IrF6* -> IrF5* + F* on IrSi(011) with Si termination, in the b < a < c setting / rev-vdW-DF2 (remark: this method puts whole depositions too far uphill) / reaction energy (each species adsorbed separately) -2.66 eV
amorphous In-Ga-Zn-O (In:Ga:Zn = 2:1:1), O atom (bonded to 4 In at 2.11 to 2.32 Å), quenched, defect-free, sample ID 4 / HSE06 on r²SCAN geometries (remark: such values missed their lab check; a learned potential made the glass) / quadrupole coupling C_Q of ¹⁷O 4.08 MHz
wz-AlN with a cation-site Sc concentration of 33.3%, (0001) film, biaxial strain ε = -2%, one quasi-random cation arrangement in an Al32Sc16N48 cell / LDA (remark: not checked against measurements) / lattice constant a 3.181 Å / lattice constant c 5.054 Å
an isolated pair of neutral N and Ti atoms, lowest electronic state found, relative to the separate atoms / scalar-relativistic r²SCAN (remark: not checked against measurements; r2SCAN's free Ti atom has a configuration that isn't the lowest in CCSD(T)) / interaction energy (1.3 Å apart) -2.330 eV / interaction energy (1.4 Å apart) -4.106 eV
N on O's site in amorphous In-Ga-Zn oxide (In:Ga:Zn = 1:1:4), at an O site originally bonded to Ga at 1.82 Å, Zn at 1.90 Å, Zn at 1.94 Å / r2SCAN (remark: a learned potential made the glass; not checked against measurements, and a related check on crystals missed; a single hole may be bound too weakly; one site in one model) / transition level below conduction band (+1/0) 0.86 eV / transition level below conduction band (0/-1) 0.22 eV / transition level above valence band (+1/0) 0.36 eV / transition level above valence band (0/-1) 1.00 eV
gas-phase reaction ZrCl3(NEtMe) → ZrHCl3 + MeN=CHMe / ωB97M-V//PBE0-D3(BJ) (remark: not checked against measurements; the saddle lies below the separated products) / activation enthalpy at 298 K (one step) 165.5 kJ/mol / Gibbs energy of activation at 298 K and 1 bar (one step) 169 kJ/mol / Gibbs energy of activation at 500 K and 1 bar (one step) 170 kJ/mol / Gibbs energy of activation at 700 K and 1 bar (one step) 171 kJ/mol
Pb at the fcc Al Σ7 (321)[-111] symmetric tilt GB, on the most open Al site of the GB, 1 solute/1.19 nm² / r2SCAN (remark: this method missed its lab check) / segregation energy from a substitutional site in bulk Al (negative if bound) -1.17 eV
a-Si3N4 surface bearing 4.3 NH2 groups and 4.3 NH groups per nm², MoCl5 adsorbed on a full inhibitor layer of 1,2-ethanedithiol (bound by ethanedithiol + NH2* → C2H5S2* + NH3; 3.4 per nm²), less one molecule per cell,, lateral cell area 1.16 nm², under 10 Pa of gas / transition-state theory on optB88-vdW//r²SCAN+rVV10 (remark: not checked against measurements; one patch of a glass that a learned potential made; the reference layer relaxed to a lower form; the slab has a lower form; with estimated vibrations) / log10 of the equilibrium fractional coverage by the intact molecule, ignoring reactions (400 °C) -3.3
the reaction AlH(CH3)2* → Al(CH3)2* + H* on Al-terminated θ-CuAl2(001) precovered with 15.7 Al per nm², 1.46 nm² cell / RPBE//rev-vdW-DF2 (remark: this method puts whole depositions too far uphill) / reaction energy (each species adsorbed separately) 0.03 eV
CdI⁺ → Cd⁺ + I in the gas phase / ωB97M-V//ωB97X-D3(BJ) (remark: not checked against measurements) / dissociation energy at 0 K 1.75 eV
amorphous Al2O3 with 7.2 OH/nm², reaction Ru(cymene)(chd) → Ru(cymene)* + chd (Ru(cymene)(chd) = (1,3-cyclohexadiene)(p-cymene)ruthenium), A = 1.11 nm² per cell / HSE06-D3(BJ)//r²SCAN+rVV10 (remark: not checked against measurements; one patch of a glass that a learned potential made; other bonds change too; the adsorbed product is no minimum; the slab has a lower form) / desorption energy of the gaseous product 1.03 eV
amorphous In-Ga-Zn oxide (In:Ga:Zn = 2:2:1), O atom (bonded to 1 In and 3 Ga at 1.86 to 2.29 Å), defect-free, quenched sample 1 / r²SCAN with semicore states (remark: such values missed their lab check; a learned potential made the glass) / quadrupole coupling C_Q of ¹⁷O -1.74 MHz
bare Si(100), with buckled dimers (p(2×2)), N atom (bonded to N and C, and to Si of the surface) of intact adsorbed benzotriazole, coverage 0.85 per nm² / PBEsol ΔSCF on r²SCAN+rVV10 geometries (remark: its lab check passed, but had no case like this; less sure, as electrons probably drifted into a level that the hole pulls down) / core-level N 1s binding energy (from the vacuum level of the adsorbate-free surface, calibrated to one measured line) 406.06 eV
Ni2Si (Pnma), slip by [100] on (001), between atomic planes 0.64 Å apart, axes b < a < c / LDA on r²SCAN geometries (remark: not checked against measurements) / unstable stacking fault energy (relaxed only along the normal) 1592 mJ/m²
free-standing (111) slab of polar orthorhombic (Pca21) Hf0.5Zr0.5O2 with 6 cation layers, spontaneous polarization along c, Hf/Zr/Hf/Zr plane sequence, 1 OH⁻/45 Å² added to the + face, 1 H⁺/45 Å² to the − face / r²SCAN+rVV10 (remark: not checked against measurements) / mean bond length in cation layer 1 (counted from the polarization's positive face) 2.141 Å / mean bond length in cation layer 2 (counted from the polarization's positive face) 2.139 Å / mean bond length in cation layer 3 (counted from the polarization's positive face) 2.141 Å / mean bond length in cation layer 4 (counted from the polarization's positive face) 2.139 Å / mean bond length in cation layer 5 (counted from the polarization's positive face) 2.139 Å / mean bond length in cation layer 6 (counted from the polarization's positive face) 2.119 Å
bulk solid phase of In2O3 (Ia-3), etch reaction 1/2 In2O3(s) + 3 Htfac(g) → In(tfac)3(g) + 1.5 H2O(g) (tfac = trifluoroacetylacetonate) / HSE06-D3(BJ)//r²SCAN+rVV10 (remark: only r2SCAN+rVV10 has a lab check's verdict) / overall reaction energy per atom removed 0.09 eV
reaction Sc(Me-amd)Cp2(g) + 3 AlH3(N(CH3)3)(g) → Al3Sc(s) + 12/5 CpH(g) + 3 N(CH3)3(g) + 2 HCN(g) + 29/5 H2(g), Me-amd: N,N'-dimethylacetamidinate / ωB97M(2) with measured sublimation enthalpies and rev-vdW-DF2's formation energy of the solid (remark: the same calculation in ωB97M-V missed its lab check) / reaction enthalpy at 298 K 6.26 eV
wurtzite Al0.75Sc0.25N with Ca on 8.33% of the cation sites and Ti on 8.33% of the cation sites, stress-free, one quasi-random Al28Sc12Ti4Ca4N48 cell / PBEsol (remark: the same calculation in HSE06 missed its lab check) / computed band gap (counting any defect levels) 1.7 eV
5-cation-layer free-standing (111) slab of cubic P-43m ZrO2, 2 O replaced by 2 F apiece on each surface per 45 Å² cell / one-shot HSE06 on r²SCAN+rVV10 orbitals and geometries (remark: not checked against measurements; the film left that phase as it relaxed, and what it became depends on the search; the k-mesh can miss a band edge) / ionisation energy (mean of both faces) 9.93 eV / electron affinity (mean of both faces) 3.93 eV / computed band gap (counting any surface states) 6.0 eV
MgAlSi (Pnma), r2SCAN structure, axes b < a < c / LAK + Boltzmann transport with a constant mean free path (remark: the same calculation in r2SCAN missed its lab check; a component's sign depends on the scattering that is assumed; so anisotropic that a polycrystal's value can lie far from the mean) / ordinary weak-field Hall coefficient at 295 K (negative if electron-like) (field along a) -0.220 ×10⁻¹⁰ m³/C / ordinary weak-field Hall coefficient at 295 K (negative if electron-like) (field along b) -1.51 ×10⁻¹⁰ m³/C / ordinary weak-field Hall coefficient at 295 K (negative if electron-like) (field along c) -0.965 ×10⁻¹⁰ m³/C / ordinary weak-field Hall coefficient at 295 K (negative if electron-like) (averaged over directions) -0.899 ×10⁻¹⁰ m³/C
ionizing collision of an electron with a free GaBrI molecule producing GaI + Br⁺ + 2e / CCSD(T)//ωB97X-D3(BJ) (remark: not checked against measurements) / thermochemical threshold energy at 0 K 13.27 eV
a-InGaZnO4 at a low density of 4.75 g/cm³, In atom (bonded to 5 O; 3.49 Å from the defect) at an O vacancy holding one H (charge -1; as H on metal; the missing O was bonded to 2 In and 1 Ga; nearest metals Ga at 1.7 Å, In at 2.6 Å, Ga at 3.2 Å, Zn at 3.3 Å and In at 3.5 Å) / HSE06 on r²SCAN geometries (remark: such values missed their lab check, which had only other elements; a learned potential made the glass; it may ionize in a larger cell; metals trap two of the electrons, and in HSE06 such forms are almost never as stable as charge +1) / quadrupole coupling C_Q of ¹¹⁵In -156 MHz
hfac* + H2O* → Hhfac* + OH* on Cu(111), Hhfac: hexafluoroacetylacetone (enol), hfac: hexafluoroacetylacetonate / RPBE//rev-vdW-DF2 (remark: a lower minimum lies just before the saddle) / activation barrier from the separately adsorbed reactants 1.06 eV
reaction CH3CH(CH3)NC* + O* → CH3CH(CH2)NC* + OH* on the Ni(111) surface / RPBE//rev-vdW-DF2 / activation barrier from the separately adsorbed reactants 1.98 eV
an adlayer of NH3 on Ru/Si-terminated CsCl-type RuSi(110), 0.97 nm² cell / rev-vdW-DF2 / work function (8.2 per nm²) 2.44 eV / mean Bader charge per adsorbate (8.2 per nm²) -0.06 e
In-Ga-O in the amorphous phase (In:Ga at. ratio 1:5), O atom (bonded to 4 Ga; 2.85 Å from the defect) at an O vacancy holding two H (charge +2; as one H on metal and a hydroxyl; the missing O was bonded to 1 In and 3 Ga; nearest metals Ga at 1.9 Å, Ga at 2.2 Å, Ga at 2.3 Å, In at 2.5 Å and Ga at 3.6 Å) / LAK on r²SCAN geometries (remark: such values missed their lab check; a learned potential made the glass) / quadrupole coupling C_Q of ¹⁷O -4.11 MHz
isolated neutral Cd–Tl diatomic system, lowest state found, impact parameter b = 0, vs. Ecm / scalar-relativistic r²SCAN (remark: not checked against measurements) / distance of closest approach (at 300 eV) 1.023 Å / distance of closest approach (at 1000 eV) 0.764 Å / distance of closest approach (at 3000 eV) 0.562 Å
surface reaction Mo((CH3)3CN)_ads → Mo_ads + (CH3)3CN_ads on Mo(321) / r²SCAN+rVV10//rev-vdW-DF2 (remark: this method puts whole depositions too far uphill) / reaction energy (each species adsorbed separately) 0.12 eV
scission of surface-bound CH2C into surface-bound CH2 and a carbon adatom on the Si termination of NbSi2(10-12) / RPBE//rev-vdW-DF2 (remark: not checked against measurements) / reaction energy (each species adsorbed separately) 0.47 eV
Pt-Cd compound PtCd (P4/mmm, #123), orientation-averaged, single crystal, diffuse surface scattering (p = 0) / r²SCAN with spin–orbit coupling + a Boltzmann size-effect model (remark: not checked against measurements; its bulk resistivity comes from a calculation that missed its lab check) / thin-film resistivity at 295 K (5 nm thick) 14.7 μΩ cm / thin-film resistivity at 295 K (10 nm thick) 9.98 μΩ cm / thin-film resistivity at 295 K (20 nm thick) 7.33 μΩ cm / thin-film resistivity at 295 K (50 nm thick) 5.56 μΩ cm
reaction Ta((CH3)3CN)(N(CH3)2)N* → Ta((CH3)3CN)(N(CH3)2)* + N* on N-terminated ε-TaN(10-11) / optB88-vdW//rev-vdW-DF2 (remark: the same calculation in rev-vdW-DF2 missed its lab check) / activation barrier from the adsorbed reactant 1.10 eV
hydroxylated α-cristobalite SiO2(101) (single silanols, 4.9 OH/nm²), C atom (in C3H9O3Si; bonded to 3 H and O) of the adsorbed product of the step O-SiMe3* + O3 → O-SiMe2(OOOMe)* (earlier: SiMe3(NMe2) binds at O-H and loses NMe2 as HNMe2), at a coverage of 0.61/nm² / r²SCAN ΔSCF on r²SCAN+rVV10 geometries (remark: its lab check passed, but had no case like this; the product may have lower forms) / core-level C 1s binding energy (from the vacuum level of the adsorbate-free surface, calibrated to one measured line) 292.51 eV